Relaxed structures from a DFT study of Al on Si's site next to interstitial H in ZrSiO4 (I41/amd)

They can include metastable forms and reference structures, such as a clean host or a free molecule. Learned potentials proposed many of the starting structures, and made any amorphous part.

A periodic cell (AlHO120Si29Zr30, charge +1, net moment 1 μB), relaxed in HSE06:
181
Lattice="-9.9233 3.3078 -8.9489 3.3078 9.9233 8.9489 9.9233 -3.3078 -8.9489" pbc="T T T"
O -0.056 1.278 -16.153
Al -0.172 0.132 -14.927
O 1.221 3.292 -14.516
O 1.23 0.114 -13.793
Zr 3.411 0.012 -13.379
Si 0.01 3.299 -13.439
O -3.325 2.092 -12.996
O 3.308 2.086 -12.998
O 0.05 2.044 -12.4
O 0.002 4.495 -12.346
Si -3.304 3.307 -11.927
Si 3.306 3.31 -11.932
O 2.097 -0.015 -11.516
O 4.537 -0.011 -11.503
O 2.083 6.624 -11.51
O -2.081 3.285 -10.862
O 2.091 3.295 -10.86
O 4.52 3.303 -10.858
O -4.515 3.316 -10.847
Zr -6.603 3.31 -10.451
Si 3.302 -0.017 -10.439
Zr 0.007 3.313 -10.434
Si 3.294 6.633 -10.432
O 6.649 -1.222 -10.017
O -0.013 1.215 -10.012
O 6.613 1.21 -10.029
O 0 5.397 -10.021
O 3.309 1.2 -9.37
O -3.306 5.4 -9.367
O 3.291 5.39 -9.377
O -3.353 1.224 -9.335
O 3.293 7.836 -9.343
Zr 3.313 3.272 -8.966
Si -0.008 6.617 -8.951
Si 6.618 -0.001 -8.949
Zr -3.302 3.312 -8.942
O -7.833 3.346 -8.543
O -5.398 3.298 -8.51
O -1.209 3.317 -8.534
O 1.221 3.306 -8.538
O 5.398 3.299 -8.531
O 1.212 -0.002 -7.873
O 5.402 -0.014 -7.878
O 7.833 0.024 -7.882
O -1.216 6.617 -7.872
O 1.213 6.622 -7.88
O 5.375 6.611 -7.876
Zr 3.312 -0.02 -7.455
Si -6.622 3.34 -7.46
Si 0.007 3.312 -7.462
Si 6.615 3.296 -7.458
Zr 3.277 6.497 -7.483
Zr -3.308 6.618 -7.457
O 3.31 4.481 -7.052
O -3.294 2.098 -7.033
O 3.319 2.066 -7.046
O -3.301 4.528 -7.038
O 3.591 8.658 -6.981
H 4.565 8.594 -6.91
O 6.641 -2.097 -6.384
O 0.004 2.097 -6.392
O 6.614 2.086 -6.38
O -6.592 4.528 -6.364
O 0.016 4.53 -6.391
O 6.616 4.515 -6.385
O 0.003 8.704 -6.375
Zr -0.001 0.003 -5.968
Zr 6.62 -0.007 -5.966
Si -3.279 3.314 -5.97
Si 3.32 3.269 -5.968
Zr -6.613 6.633 -5.975
Zr -0.013 6.625 -5.957
Zr 6.617 6.582 -5.962
O 4.525 -0.012 -5.551
O 8.711 -0.023 -5.551
O 2.102 6.637 -5.568
O 4.527 6.57 -5.557
O 2.093 -0.007 -5.547
O -4.528 6.616 -5.546
O -2.098 6.616 -5.545
O -4.502 3.292 -4.898
O -2.077 3.318 -4.893
O 2.105 3.295 -4.905
O 4.532 3.302 -4.896
O 8.709 3.302 -4.886
O -2.114 9.921 -4.887
O 2.006 9.898 -4.746
Si 3.311 -0.005 -4.477
Zr 0.017 3.322 -4.494
Zr 6.623 3.297 -4.47
Si -3.313 6.616 -4.471
Si 3.313 6.618 -4.485
Zr -0.032 9.924 -4.432
O 0.002 1.23 -4.068
O 6.623 1.213 -4.052
O 0.014 5.413 -4.064
O 6.625 5.402 -4.057
O -6.623 7.829 -4.057
O 6.607 7.836 -4.064
O -0.021 7.834 -4.048
O -3.305 1.22 -3.395
O 3.318 1.215 -3.407
O -3.315 5.396 -3.403
O 3.294 5.414 -3.402
O 9.919 5.403 -3.398
O -3.316 7.828 -3.393
O 3.36 7.857 -3.435
Si -0.001 0.012 -3.004
Zr -3.272 3.31 -2.971
Zr 3.32 3.31 -2.993
Zr 9.921 3.304 -2.986
Si 0.001 6.621 -2.978
Si 6.616 6.618 -2.984
Zr -3.331 9.923 -2.979
Zr 3.231 9.91 -2.912
O 5.407 3.313 -2.568
O 7.835 3.301 -2.563
O -1.201 3.354 -2.591
O 1.233 3.35 -2.597
O -5.414 9.934 -2.557
O -1.25 9.929 -2.543
O 1.178 9.924 -2.483
O 1.217 0.012 -1.931
O -1.214 6.611 -1.905
O 1.223 6.646 -1.913
O 5.402 6.613 -1.91
O 7.833 6.624 -1.913
Si 6.619 3.307 -1.491
Si 0.02 3.36 -1.531
Zr -3.304 6.617 -1.49
Zr 3.312 6.606 -1.487
Zr 9.918 6.608 -1.493
Si -0.055 9.93 -1.45
O 3.318 2.095 -1.085
O 3.317 4.525 -1.081
O 9.915 4.52 -1.078
O -3.318 8.711 -1.064
O 3.293 8.706 -1.059
O -3.327 11.147 -1.063
O 0.014 2.124 -0.503
O 6.623 4.523 -0.419
O 0.016 4.55 -0.435
O -0.052 8.715 -0.383
O 6.619 8.695 -0.415
Zr 0.008 0.073 -0.078
Si 3.317 3.309 -0.009
Zr -0.002 6.631 0.01
Zr 6.617 6.609 0.004
Si -3.325 9.929 0.005
Si 3.299 9.924 0.016
O -2.096 6.611 0.418
O 2.093 6.618 0.416
O 4.522 6.614 0.416
O 8.726 6.62 0.413
O 11.177 6.552 0.452
O 2.101 3.309 1.06
O 4.528 3.309 1.069
O -2.122 9.945 1.098
O 2.081 9.927 1.081
Zr 0.001 3.324 1.447
Si 3.306 6.621 1.491
Si 9.931 6.607 1.497
Zr -0.01 9.929 1.509
O -0.001 5.412 1.908
O 6.612 5.396 1.909
O -0.005 7.841 1.926
O 6.609 7.82 1.909
O 3.304 5.405 2.564
O 3.302 7.834 2.565
O -3.472 12.036 2.562
Si -0.002 6.618 2.987
Si 6.601 6.609 2.986
O -1.221 9.944 3.411
O 1.212 9.929 3.407
O 1.211 6.608 4.063
O 5.384 6.611 4.058
Zr 3.299 6.62 4.477
Si 0 9.929 4.481
O 3.3 8.715 4.885
O 6.615 8.709 5.554
O 2.094 9.941 7.026

A periodic cell (AlHO120Si29Zr30), relaxed in HSE06:
181
Lattice="-9.9233 3.3078 -8.9489 3.3078 9.9233 8.9489 9.9233 -3.3078 -8.9489" pbc="T T T"
O -0.032 1.262 -16.14
Al -0.013 0.128 -14.866
O 1.214 3.289 -14.5
O 1.257 0.072 -13.718
Zr 3.268 0.01 -13.382
Si -0.001 3.312 -13.425
O -3.319 2.098 -12.998
O 3.325 2.101 -12.999
O 0.005 4.532 -12.357
O -0.015 2.112 -12.334
Zr -0.006 0.002 -11.928
Si -3.309 3.311 -11.928
Si 3.31 3.314 -11.93
O 2.098 -0.014 -11.457
O 4.529 -0.012 -11.5
O 2.089 6.625 -11.513
O -4.524 3.314 -10.853
O -2.097 3.311 -10.851
O 2.095 3.298 -10.856
O 4.522 3.311 -10.852
Si 3.324 -0.017 -10.418
Zr -6.607 3.31 -10.448
Zr -0.002 3.304 -10.444
Si 3.301 6.63 -10.436
O 6.635 -1.223 -10.018
O 0 1.22 -10.011
O 6.605 1.212 -10.027
O 0 5.399 -10.022
O 3.329 1.202 -9.351
O -3.31 5.401 -9.366
O 3.294 5.391 -9.377
O -3.331 1.22 -9.345
O 3.292 7.832 -9.35
Si 6.615 -0.001 -8.951
Zr 3.309 3.275 -8.961
Si -0.009 6.615 -8.952
Zr -3.303 3.31 -8.943
O -7.822 3.341 -8.554
O -5.394 3.305 -8.522
O -1.214 3.314 -8.531
O 1.221 3.307 -8.532
O 5.397 3.304 -8.527
O 1.217 -0.004 -7.874
O 5.405 -0.01 -7.872
O 7.832 0.016 -7.884
O -1.217 6.615 -7.873
O 1.212 6.62 -7.881
O 5.38 6.601 -7.881
Si -6.614 3.334 -7.464
Si 0.003 3.311 -7.462
Si 6.615 3.299 -7.456
Zr 3.279 6.506 -7.484
Zr -3.313 6.614 -7.457
Zr 3.314 -0.02 -7.447
O -3.31 2.095 -7.037
O 3.313 2.068 -7.038
O -3.314 4.525 -7.04
O 3.307 4.484 -7.048
O 3.605 8.658 -7.015
H 4.576 8.566 -6.928
O 6.633 -2.094 -6.387
O -0.001 2.095 -6.391
O 6.615 2.088 -6.381
O -6.608 4.532 -6.383
O 0.008 4.528 -6.39
O 6.615 4.517 -6.383
O 0.006 8.7 -6.379
Zr 0 0.001 -5.974
Zr 6.622 -0.01 -5.966
Si -3.32 3.31 -5.965
Si 3.312 3.273 -5.963
Zr -6.62 6.618 -5.966
Zr -0.012 6.625 -5.957
Zr 6.62 6.594 -5.959
O 8.709 -0.011 -5.551
O -4.527 6.623 -5.55
O 2.102 6.629 -5.571
O 4.526 6.575 -5.556
O 2.092 -0.007 -5.544
O 4.525 -0.009 -5.546
O -2.098 6.612 -5.545
O -4.539 3.293 -4.901
O -2.1 3.314 -4.9
O 2.093 3.295 -4.903
O 4.527 3.299 -4.894
O 8.708 3.309 -4.891
O -2.099 9.917 -4.882
O 2.03 9.916 -4.789
Si 3.309 -0.005 -4.473
Zr -0.004 3.318 -4.492
Zr 6.62 3.3 -4.471
Si -3.315 6.616 -4.473
Si 3.31 6.613 -4.482
Zr 0.017 9.925 -4.438
O -0.003 1.226 -4.067
O 6.619 1.217 -4.053
O 0.007 5.409 -4.064
O 6.625 5.394 -4.053
O -6.622 7.837 -4.052
O -0.012 7.828 -4.05
O 6.616 7.821 -4.065
O -3.306 1.216 -3.398
O 3.312 1.214 -3.405
O -3.319 5.4 -3.403
O 3.298 5.395 -3.411
O 9.922 5.403 -3.4
O -3.314 7.828 -3.396
O 3.321 7.82 -3.402
Si -0.002 0.01 -3
Zr -3.315 3.308 -2.992
Zr 3.31 3.311 -2.988
Zr 9.923 3.308 -2.985
Si -0.001 6.617 -2.979
Si 6.619 6.613 -2.982
Zr -3.31 9.921 -2.981
O -1.22 3.348 -2.594
O 1.217 3.344 -2.595
O 5.403 3.31 -2.566
O 7.832 3.303 -2.563
O -5.405 9.932 -2.558
O -1.231 9.927 -2.544
O 1.204 9.923 -2.51
O 1.216 0.01 -1.929
O -1.218 6.612 -1.908
O 1.214 6.624 -1.906
O 5.407 6.611 -1.907
O 7.836 6.616 -1.908
Si 6.616 3.307 -1.491
Si -0.001 3.353 -1.53
Zr -3.306 6.613 -1.49
Zr 3.31 6.62 -1.496
Zr 9.922 6.611 -1.49
Si -0.021 9.926 -1.467
O 3.31 2.097 -1.082
O 3.311 4.526 -1.081
O 9.916 4.522 -1.076
O -3.311 8.708 -1.068
O 3.307 8.701 -1.064
O -3.318 11.143 -1.064
O 0.001 2.117 -0.498
O 0.001 4.543 -0.433
O 6.621 4.522 -0.418
O -0.028 8.711 -0.394
O 6.639 8.694 -0.395
Zr 0.009 0.067 -0.055
Si 3.311 3.313 -0.007
Zr 0.001 6.623 0.009
Zr 6.621 6.607 0.008
Si -3.318 9.923 0.003
Si 3.308 9.922 0.001
O -2.096 6.612 0.419
O 2.095 6.618 0.418
O 4.528 6.61 0.42
O 8.728 6.616 0.418
O 11.172 6.558 0.442
O 2.095 3.315 1.063
O 4.524 3.311 1.069
O -2.111 9.931 1.089
O 2.091 9.923 1.075
Zr -0.001 3.303 1.457
Si 3.31 6.615 1.491
Si 9.938 6.608 1.5
Zr -0.003 9.928 1.499
O 0.002 5.408 1.909
O 6.62 5.395 1.912
O -0.003 7.838 1.919
O 6.616 7.819 1.918
O -3.444 12.015 2.53
O 3.305 5.401 2.566
O 3.309 7.831 2.564
Si 0 6.617 2.985
Si 6.616 6.605 2.993
O -1.217 9.931 3.405
O 1.214 9.927 3.402
O 1.215 6.62 4.058
O 5.394 6.608 4.06
Zr 3.306 6.618 4.475
Si 0.002 9.927 4.477
O 3.303 8.714 4.885
O 6.615 8.708 5.554
O 2.092 9.936 7.027

A periodic cell (AlHO120Si29Zr30, charge -2), relaxed in HSE06:
181
Lattice="-9.9233 3.3078 -8.9489 3.3078 9.9233 8.9489 9.9233 -3.3078 -8.9489" pbc="T T T"
O -0.001 1.208 -15.991
O 1.226 3.308 -14.48
O 1.208 0 -13.835
Zr 3.298 -0.002 -13.408
Si -0.01 3.306 -13.425
O -3.201 2.033 -13.14
O 3.304 2.094 -12.993
O -0.022 2.086 -12.358
O -0.022 4.527 -12.361
Al -3.451 3.307 -11.964
Si 3.283 3.312 -11.925
O 2.091 -0.005 -11.52
O 4.525 -0.002 -11.512
O 2.083 6.617 -11.514
O 2.071 3.315 -10.859
O 4.513 3.317 -10.87
O -2.102 3.306 -10.788
O -4.571 3.307 -10.62
Si 3.305 -0.003 -10.443
Zr -6.607 3.309 -10.392
Zr -0.101 3.304 -10.43
Si 3.296 6.61 -10.44
O 6.641 -1.217 -10.051
O 0.006 1.205 -10.017
O -0.007 5.402 -10.021
O 3.297 1.22 -9.387
O 3.296 5.4 -9.363
O 3.301 7.824 -9.366
O -3.289 1.188 -9.336
O -3.293 5.427 -9.339
Si 6.633 0.002 -8.979
Zr -3.318 3.306 -8.954
Zr 3.281 3.304 -8.962
Si 0 6.614 -8.95
O 5.393 3.331 -8.567
O -7.848 3.306 -8.499
O -1.215 3.298 -8.487
O 1.212 3.319 -8.52
O -5.413 3.308 -8.423
O 5.402 -0.001 -7.955
O 1.22 -0.001 -7.863
O 7.848 0.002 -7.907
O -1.212 6.623 -7.874
O 1.215 6.614 -7.876
O 5.401 6.605 -7.865
Zr 3.316 0 -7.453
Si 6.606 3.326 -7.494
Zr -3.307 6.61 -7.462
Zr 3.31 6.611 -7.455
Si -6.646 3.304 -7.412
Si 0.01 3.308 -7.44
O 3.282 2.116 -7.07
O -3.301 2.083 -7.014
O -3.304 4.536 -7.015
O 3.315 4.535 -7.035
O 3.31 8.702 -7.041
O 6.616 -2.097 -6.462
O 6.615 2.095 -6.464
O 0.026 2.094 -6.363
O -0.001 4.528 -6.371
O 6.606 4.526 -6.405
O -0.007 8.701 -6.407
O -6.658 4.525 -6.345
Zr 6.628 -0.001 -5.986
Si -3.309 3.309 -5.963
Si 3.297 3.308 -5.974
Zr -6.62 6.618 -5.952
Zr -0.001 6.625 -5.959
Zr 6.624 6.602 -5.952
Si 3.309 9.917 -5.968
Zr 0.108 0.001 -5.932
O 4.512 -0.001 -5.751
O 8.746 0 -5.597
O 2.182 -0.001 -5.507
O -4.528 6.624 -5.543
O -2.094 6.622 -5.548
O 2.094 6.616 -5.546
O 4.523 6.616 -5.543
O -4.528 3.31 -4.891
O -2.093 3.31 -4.886
O 2.082 3.341 -4.903
O 4.511 3.271 -4.902
O 8.72 3.335 -4.906
O 2.096 9.895 -4.901
O -2.108 9.957 -4.902
Zr 6.619 3.249 -4.515
Zr 0.008 3.311 -4.468
Si -3.309 6.627 -4.477
Si 3.308 6.61 -4.47
Zr 0.001 9.98 -4.511
Si 3.522 0 -4.399
O 6.723 1.273 -4.191
O -0.003 5.404 -4.055
O 6.609 5.395 -4.065
O -6.63 7.831 -4.058
O -0.002 7.835 -4.063
O 0.023 1.217 -4.04
O 6.619 7.827 -4.046
H 4.874 -0.002 -3.724
O -3.304 1.213 -3.414
O 3.134 1.257 -3.369
O -3.312 5.405 -3.413
O 3.31 5.396 -3.399
O 9.935 5.398 -3.404
O -3.304 7.838 -3.402
O 3.309 7.827 -3.397
Si 0.017 -0.001 -2.972
Zr -3.305 3.308 -2.993
Zr 3.3 3.269 -2.979
Zr 9.91 3.299 -2.988
Si 0 6.627 -2.99
Si 6.614 6.6 -2.988
Zr 3.294 9.926 -2.981
Zr -3.317 9.964 -2.976
O -1.214 3.307 -2.567
O 1.209 3.336 -2.56
O 5.397 3.261 -2.566
O 7.835 3.318 -2.563
O -5.414 9.895 -2.561
O 1.222 9.913 -2.558
O -1.216 9.972 -2.565
O 1.184 -0.002 -1.855
O -1.215 6.618 -1.92
O 1.215 6.617 -1.913
O 5.398 6.607 -1.914
O 7.831 6.606 -1.922
Si -0.003 3.315 -1.489
Si 6.615 3.303 -1.498
Zr -3.315 6.63 -1.511
Zr 3.308 6.609 -1.495
Zr 9.924 6.609 -1.513
Si 0.001 9.929 -1.494
O -3.283 4.528 -1.103
O 3.309 4.526 -1.063
O 9.925 4.519 -1.079
O -3.3 8.715 -1.071
O 3.32 8.701 -1.066
O 3.292 2.096 -1.038
O -3.321 11.14 -1.037
O -0.001 2.099 -0.418
O -0.001 4.531 -0.42
O 6.599 4.53 -0.433
O -0.007 8.699 -0.434
O 6.605 8.695 -0.44
Si 3.306 3.317 0.015
Zr -0.003 6.624 -0.009
Zr 6.612 6.613 -0.007
Si -3.302 9.917 0.016
Si 3.312 9.917 0.009
O -2.094 6.642 0.391
O 2.092 6.624 0.419
O 4.518 6.604 0.415
O 8.705 6.593 0.385
O 11.137 6.588 0.389
O 2.09 3.32 1.087
O 4.518 3.313 1.089
O -2.089 9.918 1.09
O 2.105 9.913 1.082
Zr 0 3.309 1.495
Si 3.307 6.619 1.493
Si 9.919 6.596 1.457
Zr 0.029 9.93 1.496
O 0.005 5.408 1.902
O 6.625 5.388 1.907
O 0.012 7.834 1.898
O 6.591 7.804 1.879
O 3.296 5.402 2.563
O 3.326 7.831 2.57
O -3.349 12.009 2.605
Si 0.01 6.623 2.975
Si 6.603 6.611 2.975
O -1.196 9.914 3.403
O 1.252 9.916 3.408
O 1.223 6.615 4.049
O 5.384 6.578 4.041
Zr 3.312 6.616 4.477
Si 0.029 9.918 4.464
O 3.332 8.705 4.905
O 6.439 8.666 5.579
O 2.083 9.921 7.021
Zr 3.304 9.921 8.942

A periodic cell (AlHO120Si29Zr30, charge +1, net moment 1 μB), relaxed in DD-r2SCAN (25.7% exact exchange):
181
Lattice="-9.8774 3.2925 -8.9279 3.2925 9.8774 8.9279 9.8774 -3.2925 -8.9279" pbc="T T T"
O -0.058 1.271 -16.111
Al -0.186 0.127 -14.899
O 1.214 3.27 -14.474
O 1.228 0.111 -13.783
Zr 3.403 0.01 -13.35
Si 0.007 3.282 -13.404
O -3.311 2.082 -12.961
O 3.29 2.073 -12.963
O 0.045 2.038 -12.367
O 0.001 4.479 -12.324
Si -3.291 3.292 -11.9
Si 3.289 3.293 -11.905
O 2.083 -0.014 -11.49
O 4.516 -0.012 -11.472
O 2.071 6.593 -11.477
O -4.497 3.301 -10.827
O -2.073 3.271 -10.841
O 2.08 3.28 -10.84
O 4.499 3.286 -10.839
Si 3.282 -0.017 -10.417
Zr -6.573 3.294 -10.426
Zr 0.005 3.297 -10.412
Si 3.278 6.601 -10.408
O 6.619 -1.218 -9.988
O -0.014 1.21 -9.981
O 6.581 1.205 -10
O -0.001 5.371 -9.993
O 3.29 1.195 -9.355
O -3.292 5.374 -9.351
O 3.275 5.364 -9.36
O -3.34 1.219 -9.318
O 3.277 7.8 -9.327
Si 6.586 -0.001 -8.928
Zr -3.287 3.297 -8.922
Zr 3.296 3.256 -8.946
Si -0.01 6.586 -8.931
O -7.798 3.326 -8.514
O -5.372 3.282 -8.487
O -1.206 3.301 -8.508
O 1.216 3.29 -8.513
O 5.371 3.284 -8.506
O 1.206 -0.004 -7.858
O 5.374 -0.015 -7.865
O 7.797 0.024 -7.868
O -1.213 6.586 -7.858
O 1.206 6.592 -7.867
O 5.347 6.584 -7.862
Zr 3.259 6.467 -7.466
Zr 3.294 -0.021 -7.439
Si -6.589 3.322 -7.442
Si 0.007 3.296 -7.445
Si 6.582 3.28 -7.44
Zr -3.294 6.587 -7.44
O -3.278 2.087 -7.011
O 3.303 2.054 -7.025
O -3.285 4.508 -7.016
O 3.293 4.461 -7.03
O 3.567 8.615 -6.964
H 4.535 8.552 -6.899
O 6.61 -2.087 -6.374
O 0.004 2.086 -6.382
O 6.582 2.076 -6.37
O -6.558 4.507 -6.354
O 0.016 4.51 -6.381
O 6.583 4.495 -6.376
O 0 8.662 -6.365
Zr -0.002 0.003 -5.953
Zr 6.588 -0.007 -5.952
Si -3.26 3.298 -5.956
Si 3.305 3.253 -5.955
Zr -6.584 6.601 -5.961
Zr -0.015 6.593 -5.942
Zr 6.587 6.554 -5.948
O 2.081 -0.007 -5.529
O 4.504 -0.013 -5.533
O 8.669 -0.024 -5.531
O 4.506 6.543 -5.54
O -4.509 6.585 -5.527
O -2.089 6.585 -5.526
O 2.09 6.608 -5.55
O -4.477 3.276 -4.891
O -2.063 3.303 -4.886
O 2.094 3.279 -4.899
O 4.512 3.286 -4.89
O 8.665 3.288 -4.88
O -2.105 9.875 -4.881
O 1.995 9.852 -4.736
Si 3.294 -0.005 -4.466
Zr 0.018 3.306 -4.483
Zr 6.591 3.282 -4.46
Si -3.299 6.585 -4.46
Si 3.297 6.589 -4.474
Zr -0.036 9.878 -4.422
O 0.001 1.225 -4.052
O 6.591 1.208 -4.038
O 0.014 5.387 -4.049
O 6.593 5.376 -4.044
O -6.594 7.793 -4.044
O -0.023 7.799 -4.033
O 6.573 7.801 -4.049
O -3.29 1.216 -3.392
O 3.302 1.21 -3.404
O -3.301 5.369 -3.4
O 3.277 5.389 -3.4
O 9.872 5.377 -3.395
O -3.301 7.793 -3.391
O 3.347 7.824 -3.433
Si -0.002 0.011 -2.996
Zr -3.256 3.294 -2.963
Zr 3.304 3.294 -2.986
Zr 9.874 3.288 -2.978
Si 0 6.59 -2.971
Si 6.583 6.587 -2.977
Zr -3.318 9.877 -2.973
Zr 3.213 9.867 -2.902
O -1.196 3.339 -2.579
O 1.228 3.335 -2.586
O 5.38 3.298 -2.557
O 7.798 3.286 -2.553
O -5.39 9.887 -2.546
O -1.248 9.883 -2.532
O 1.171 9.878 -2.471
O 1.212 0.01 -1.931
O -1.211 6.579 -1.906
O 1.217 6.616 -1.914
O 5.374 6.581 -1.911
O 7.797 6.594 -1.914
Si 0.02 3.344 -1.526
Si 6.587 3.292 -1.488
Zr -3.291 6.586 -1.486
Zr 3.296 6.576 -1.484
Zr 9.871 6.577 -1.489
Si -0.058 9.884 -1.446
O 3.3 2.083 -1.076
O 3.3 4.505 -1.073
O 9.867 4.5 -1.07
O -3.305 8.669 -1.055
O 3.276 8.664 -1.051
O -3.313 11.096 -1.056
O 0.013 2.113 -0.506
O 0.016 4.53 -0.438
O 6.591 4.504 -0.424
O -0.055 8.673 -0.387
O 6.583 8.654 -0.421
Zr 0.007 0.071 -0.078
Si 3.3 3.293 -0.009
Zr -0.003 6.6 0.01
Zr 6.585 6.578 0.003
Si -3.311 9.883 0.005
Si 3.282 9.877 0.017
O -2.086 6.58 0.423
O 2.08 6.588 0.42
O 4.5 6.583 0.42
O 8.682 6.59 0.417
O 11.124 6.518 0.457
O 2.089 3.292 1.053
O 4.507 3.294 1.062
O -2.112 9.898 1.089
O 2.068 9.879 1.073
Zr 0 3.309 1.446
Si 3.289 6.59 1.487
Si 9.882 6.576 1.494
Zr -0.012 9.883 1.506
O -0.002 5.385 1.91
O 6.58 5.37 1.91
O -0.007 7.805 1.927
O 6.576 7.785 1.909
O 3.287 5.378 2.552
O 3.285 7.798 2.554
O -3.447 11.978 2.553
Si -0.003 6.587 2.98
Si 6.568 6.578 2.979
O -1.217 9.898 3.408
O 1.207 9.882 3.404
O 1.205 6.579 4.048
O 5.356 6.58 4.043
Zr 3.282 6.589 4.466
Si 0 9.883 4.471
O 3.284 8.673 4.879
O 6.583 8.668 5.536
O 2.082 9.894 7.005

A periodic cell (AlHO120Si29Zr30), relaxed in DD-r2SCAN (25.7% exact exchange):
181
Lattice="-9.8774 3.2925 -8.9279 3.2925 9.8774 8.9279 9.8774 -3.2925 -8.9279" pbc="T T T"
O -0.032 1.257 -16.097
Al -0.015 0.127 -14.833
O 1.209 3.274 -14.461
O 1.252 0.07 -13.694
Zr 3.255 0.01 -13.352
Si -0.001 3.297 -13.394
O -3.304 2.088 -12.963
O 3.31 2.091 -12.964
O -0.015 2.101 -12.311
O 0.005 4.513 -12.334
Zr -0.006 0.001 -11.902
Si -3.294 3.296 -11.9
Si 3.294 3.299 -11.902
O 4.509 -0.013 -11.469
O 2.078 6.595 -11.481
O 2.086 -0.013 -11.427
O -4.504 3.298 -10.833
O -2.086 3.297 -10.832
O 2.084 3.283 -10.836
O 4.502 3.296 -10.832
Si 3.308 -0.017 -10.394
Zr -6.577 3.294 -10.423
Zr -0.002 3.289 -10.42
Si 3.285 6.6 -10.412
O 6.605 -1.218 -9.989
O 0 1.216 -9.983
O 6.574 1.208 -9.999
O 0 5.373 -9.994
O 3.278 5.366 -9.36
O -3.315 1.215 -9.33
O 3.314 1.198 -9.335
O -3.295 5.375 -9.35
O 3.278 7.798 -9.334
Si 6.585 -0.001 -8.93
Zr -3.287 3.295 -8.923
Zr 3.293 3.26 -8.94
Si -0.01 6.585 -8.931
O -7.787 3.323 -8.527
O -5.367 3.289 -8.498
O -1.209 3.299 -8.506
O 1.217 3.292 -8.507
O 5.371 3.289 -8.502
O 1.212 -0.004 -7.861
O 5.378 -0.01 -7.859
O 7.796 0.018 -7.871
O -1.214 6.584 -7.86
O 1.207 6.591 -7.868
O 5.353 6.573 -7.868
Zr 3.263 6.477 -7.467
Zr 3.298 -0.02 -7.431
Si -6.582 3.318 -7.446
Si 0.003 3.296 -7.445
Si 6.584 3.285 -7.439
Zr -3.298 6.583 -7.44
O -3.294 2.084 -7.016
O 3.297 2.057 -7.017
O -3.299 4.505 -7.018
O 3.291 4.464 -7.026
O 3.585 8.618 -6.997
H 4.55 8.524 -6.91
O 6.602 -2.083 -6.378
O -0.001 2.085 -6.381
O 6.584 2.077 -6.371
O -6.576 4.512 -6.373
O 0.008 4.509 -6.38
O 6.584 4.498 -6.374
O 0.002 8.659 -6.369
Zr 0 0.001 -5.96
Zr 6.591 -0.009 -5.953
Si -3.304 3.294 -5.951
Zr -6.59 6.588 -5.953
Si 3.296 3.258 -5.949
Zr -0.012 6.594 -5.943
Zr 6.591 6.565 -5.945
O 2.091 6.599 -5.554
O 2.081 -0.007 -5.526
O 4.504 -0.009 -5.528
O 8.667 -0.01 -5.533
O 4.506 6.547 -5.539
O -4.508 6.593 -5.532
O -2.088 6.581 -5.527
O -4.518 3.278 -4.895
O -2.088 3.299 -4.894
O 2.082 3.279 -4.897
O 4.506 3.284 -4.889
O 8.667 3.295 -4.885
O -2.089 9.872 -4.877
O 2.019 9.868 -4.784
Si 3.294 -0.005 -4.463
Zr -0.004 3.302 -4.481
Zr 6.589 3.285 -4.462
Si -3.301 6.586 -4.463
Si 3.295 6.583 -4.472
Zr 0.014 9.879 -4.429
O -0.003 1.221 -4.052
O 6.586 7.786 -4.05
O 6.588 1.212 -4.039
O 0.008 5.383 -4.05
O 6.594 5.368 -4.039
O -6.592 7.803 -4.038
O -0.013 7.793 -4.036
O -3.29 1.212 -3.396
O 3.296 1.21 -3.402
O -3.304 5.374 -3.401
O 3.282 5.369 -3.41
O 9.876 5.377 -3.398
O -3.299 7.793 -3.393
O 3.305 7.785 -3.399
Si -0.002 0.01 -2.993
Zr -3.299 3.293 -2.985
Zr 3.294 3.296 -2.981
Zr 9.877 3.293 -2.978
Si -0.001 6.586 -2.972
Si 6.589 6.583 -2.975
Zr -3.295 9.875 -2.974
O -1.215 3.333 -2.583
O 1.212 3.328 -2.583
O 5.376 3.295 -2.555
O 7.797 3.288 -2.553
O -5.379 9.886 -2.547
O -1.226 9.881 -2.534
O 1.2 9.877 -2.5
O 1.211 0.01 -1.929
O -1.214 6.581 -1.909
O 1.209 6.594 -1.908
O 5.38 6.581 -1.908
O 7.8 6.586 -1.909
Si -0.001 3.337 -1.526
Si 6.585 3.292 -1.488
Zr -3.291 6.583 -1.487
Zr 3.294 6.59 -1.493
Zr 9.876 6.581 -1.487
Si -0.02 9.881 -1.464
O 3.294 2.087 -1.074
O 3.296 4.507 -1.074
O 9.868 4.502 -1.069
O -3.296 8.666 -1.06
O 3.291 8.66 -1.057
O -3.303 11.093 -1.057
O 0 2.107 -0.502
O 0.001 4.523 -0.437
O 6.59 4.502 -0.423
O -0.028 8.67 -0.399
O 6.607 8.653 -0.401
Zr 0.009 0.065 -0.053
Si 3.295 3.298 -0.007
Zr 0.001 6.593 0.008
Zr 6.59 6.577 0.008
Si -3.303 9.878 0.003
Si 3.293 9.876 0
O 11.12 6.526 0.446
O -2.085 6.582 0.423
O 2.083 6.587 0.422
O 4.507 6.58 0.424
O 8.686 6.586 0.422
O 2.084 3.3 1.055
O 4.504 3.296 1.06
O -2.1 9.886 1.081
O 2.08 9.877 1.067
Zr -0.001 3.29 1.454
Si 3.294 6.585 1.487
Si 9.891 6.577 1.496
Zr -0.003 9.882 1.494
O 0.002 5.382 1.91
O 6.59 5.369 1.912
O -0.003 7.803 1.919
O 6.585 7.784 1.918
O -3.423 11.958 2.52
O 3.29 5.376 2.555
O 3.294 7.796 2.552
Si 0 6.587 2.977
Si 6.585 6.575 2.985
O -1.211 9.886 3.401
O 1.21 9.881 3.399
O 1.21 6.59 4.043
O 5.368 6.578 4.044
Zr 3.29 6.588 4.464
Si 0.002 9.881 4.466
O 3.288 8.673 4.879
O 6.584 8.667 5.535
O 2.081 9.89 7.006
